Crystal, Symmetry, System, Theory, Result
calcite CaCO₃, -, 5 GPa, DFT (PBE), hole mass (harmonic mean over directions) 2.441 m_e
YSeH, P-6m2, +2.4% uniaxial strain along [11-20], DFT (PBEsol), volume 16 Å³ per atom